Calculated properties

CGe2Si7 (space group R3m)
functional: r²SCAN
volume: 18.8 Å^3/atom

Ga2Ru (space group Fddd)
functional: GGA-PBEsol
volume: 13.9 Å^3/atom

MgYPd (space group Pnma)
functional: GGA-PBEsol
volume: 21.0 Å^3/atom

Cu2SnTe3 (space group Cc), ε_[001] = -3%, uniaxial
functional: GGA-PBEsol
volume: 27.7 Å^3/atom